{"compound": "Zn2GeSi2O8", "space_group": "C2/m", "system": "antimony on the silicon site, 10% Sb doping", "method": "HSE", "theoretical maximum bandgap in the neighbourhood of the Fermi energy [eV]": 2.141, "theoretical E_gap (HOMO-LUMO) [eV]": 1.519, "total spin moment per cell [μB]": 1, "highest spin magnetic moment among all atomic sites [μB]": 0.221}
{"compound": "intermetallic Nb5Co (1 0 0)", "space_group": "Cmmm", "system": "film 9.1 angstroms in thickness", "method": "MACE-MPA-0 (machine-learned potential)", "surface energy γ [J/m^2]": 2.02}
{"compound": "intermetallic NiAuIn4", "space_group": "P4/mmm", "system": "neutral vacancy on the gold sublattice, 24-atom simulation cell, with respect to the elemental phases", "method": "r2SCAN+SOC", "E_f [eV]": 1.38}
{"compound": "Rh2O3(II)-type iron sesquioxide (1 0 0)", "system": "film 13.8 angstroms in thickness", "method": "r²SCAN", "surface energy γ [J/m^2]": 0.95, "expt.": "Fe2O3 (haematite, R-3c): mean surface energy = 1.357 J/m² (surface free energy in vacuo)"}
{"compound": "intermetallic FePt3Ni12", "space_group": "I4/mmm", "system": "neutral vacancy on the platinum sublattice (site 2 of 2), 32-atom simulation cell", "method": "GGA-PBEsol", "DOS near EF (about ±0.4 eV) [states/eV per atom]": 1.316, "electron spin polarization in an energy window around EF [%]": -53.44, "total spin moment per cell [μB]": 23.2, "highest spin magnetic moment among all atomic sites [μB]": 2.977}
{"compound": "Ba4BO7", "space_group": "P1", "system": "far configuration", "method": "HSE", "theoretical maximum bandgap in the neighbourhood of the Fermi energy [eV]": 2.781, "theoretical E_gap (HOMO-LUMO) [eV]": 0.532, "total spin moment per cell [μB]": 2, "highest spin magnetic moment among all atomic sites [μB]": 0.081}
{"compound": "CdSiP2", "space_group": "I-42d", "system": "Gd substituting for Cd, 1 in 8", "method": "SevenNet-0 (machine-learned potential)", "substitution energy E_sub [eV]": -1.56}
{"compound": "Sr3Fe2PbO9", "space_group": "P-3m1", "method": "SevenNet-l3i5 (machine-learned potential)", "mean atomic volume [Å³ per atom]": 13.2}